Computed values

NiMnAs(11-21) surface [P-62m, hexagonal], outermost layer NiAs, subsurface Mn
functional: r²SCAN
work function: 4.49 eV

Pt₇Ni₂(0001) surface [P-31m, trigonal], outermost layer 3 Pt, subsurface Ni₂Pt
functional: r²SCAN
work function: 5.27 eV

UAl2 [Fd-3m], (100) surface, ending in half a plane of U over 2 Al
functional: r²SCAN
work function: 3.40 eV

Ho3Ag4Sn4 [Immm], (001) surface, ending in half a plane of Ho over 2 Ag
functional: r²SCAN
work function: 3.69 eV

AgPd₂(103) surface [I4/mmm, tetragonal], outermost layer AgPd2, subsurface AgPd2
functional: r²SCAN
work function: 5.01 eV

MnWTa₄(100) surface [P4/mmm, tetragonal], outermost layer Ta₂W, subsurface Ta₂Mn
functional: r²SCAN
work function: 3.99 eV

Ca6TaO8 [Fm-3m], (100) surface, ending in O over Ca4O2
functional: r²SCAN
work function: 2.88 eV

ordered ScSe₀.₅S₀.₅(10-11) surface [R3m, rhombohedral], outermost layer Sc, subsurface S
functional: r²SCAN
work function: 3.25 eV

Ga₄Ba(001) surface [I4/mmm, tetragonal], outermost layer half a plane of Ba, subsurface Ga
functional: r²SCAN
work function: 2.15 eV

Sc3CoIn2 [P4/mmm], (101) surface, ending in Sc over In
functional: r²SCAN
work function: 3.36 eV

NaCl-type thulium monoarsenide(100) surface, outermost layer TmAs, subsurface TmAs
functional: r²SCAN
work function: 4.05 eV

B2 WTa(100) surface, outermost layer Ta, subsurface W
functional: r²SCAN
work function: 4.01 eV

Au₂MgY(100) surface [Fm-3m, cubic], outermost layer YMg, subsurface 2 Au
functional: r²SCAN
work function: 3.25 eV

InMgSc₆(100) surface [P4/mmm, tetragonal], outermost layer 4 Sc, subsurface Sc₂MgIn
functional: r²SCAN
work function: 3.37 eV

MoRu7 [P-6m2], (0001) surface, ending in MoRu3 over 4 Ru
functional: r²SCAN
work function: 4.86 eV

Ti₅Ge(110) surface [Cmmm, orthorhombic], outermost layer Ti, subsurface Ge
functional: r²SCAN
work function: 3.55 eV

OsV(100) surface [Pm-3m, cubic], outermost layer V, subsurface Os
functional: r²SCAN
work function: 3.58 eV

Sr₃Si₄P₆(011) surface [P2₁/m, monoclinic], outermost layer Sr, subsurface Sr and SiP₂
functional: r²SCAN
work function: 3.91 eV

Ag₄Mg₂Ba(110) surface [I4/mmm, tetragonal], outermost layer BaAg₂, subsurface Ag
functional: r²SCAN
work function: 2.59 eV

rock-salt yttrium monosulphide(111) surface [Fm-3m, cubic], outermost layer Y, subsurface S
functional: r²SCAN
work function: 3.85 eV

Sn₃PtBa(001) surface [I4mm, tetragonal], outermost layer half a plane of Ba, subsurface Sn
functional: r²SCAN
work function: 2.69 eV

Sc6CN2 [C2/m], (001) surface, ending in Sc over Sc and C
functional: r²SCAN
work function: 3.50 eV

Zr5AlSn3 [P63/mcm], (10-10) surface, ending in Sn over Zr
functional: r²SCAN
work function: 4.28 eV

Pd₄LaSb(010) surface [Cmmm, orthorhombic], outermost layer Pd, subsurface 2 Pd
functional: r²SCAN
work function: 5.03 eV

MgNiGe [Pnma], (100) surface, ending in half a plane of Mg over Ni, Ge, Ge, Ni, 2 Mg and Ni
functional: r²SCAN
work function: 3.29 eV

RuHfGe(0001) surface [P-62m, hexagonal], outermost layer Hf₃Ge, subsurface Ru₃Ge₂
functional: r²SCAN
work function: 4.10 eV

DyPtSb [F-43m], (110) surface, ending in DyPtSb over DyPtSb
functional: r²SCAN
work function: 3.64 eV

InMgLa₁₄(001) surface [P4/mmm, tetragonal], outermost layer 4 La, subsurface 4 La and La₂MgIn
functional: r²SCAN
work function: 2.82 eV

SnZnCuAgTe₄(001) surface [I-4, tetragonal], outermost layer AgCu, subsurface 2 Te
functional: r2SCAN+rVV10
work function: 4.73 eV

InLa₃O₃(010) surface [C2/m, monoclinic], outermost layer InLa3O3, subsurface InLa3O3
functional: r²SCAN
work function: 2.15 eV

GaMnFe₂(101) surface [I4/mmm, tetragonal], outermost layer Mn, subsurface Fe
functional: r²SCAN
work function: 3.60 eV

NiLaO₃(100) surface [Pnma, orthorhombic], outermost layer O, subsurface LaNiO
functional: r²SCAN
work function: 5.60 eV